SrAgAl3Ga3 (P4mm), under biaxial strain of -1.5% in the (100) plane / AM05 / electronic DOS in a window of about ±0.2 eV centered on the Fermi energy 0.248 states/eV per atom
V2Cu (P-3m1) / PBEsol / electronic DOS in a window of about ±0.2 eV centered on the Fermi energy 1.224 states/eV per atom